First-principles data

crystal  space group  system  method  remark  quadrupole coupling eQVzz/h of ²⁷Al [MHz]  net spin on the atom (in its Voronoi cell) [electrons]
wurtzite AlN  P63mc  Zn on Al's site, charge 0, spin 1/2, about C3v symmetry, nucleus: Al with 4 N at 1.89 to 1.90 Å, 4.91 Å from the atom with the most spin, mean of 3 alike  PBEsol on HSE06 geometries  -  1.27  0.004
corundum (aluminium oxide)  -  Ta in an interstitial position (Ta_i), charge -1, spin 1, about C1 symmetry, nucleus: Al with 3 O at 1.78 to 1.90 Å, 2.61 Å from the atom with the most spin  DD-PBE0 on HSE06 geometries  this charge is never the stable one; the ground state is unsure  -12.7  0.093